| Crystal | Case | Functional | Remark | Base-10 logarithm of the rate constant (s⁻¹) at 300 °C, with the adsorbed state as the initial state | Base-10 logarithm of the rate constant (s⁻¹) at 400 °C, with the adsorbed state as the initial state |
|---|---|---|---|---|---|
| alpha-cristobalite SiO2 (101) surface, single silanol coverage 4.9 /nm² | reaction O-H* + SbBr3 → O-SbBr2* + HBr (first ligand exchange), 1.63 nm² supercell | transition-state theory on ωB97M-V//r2SCAN+rVV10 with a CCSD(T) cluster correction | r2SCAN+rVV10 missed its lab check on barriers; a higher saddle may lie on the way; the products lie above the transition state | 5.7 | 6.7 |